Calculated properties

PBEsol gives monoclinic ordered Cd0.5Hg0.25Zn0.25S in Pm an electron effective mass of 0.09 m₀.

PBE0-1/3 predicts that SrBiFeNbO6 in R3 (-1.5% biaxial strain in the (0001) plane) has a calculated energy band gap of 3.8 eV.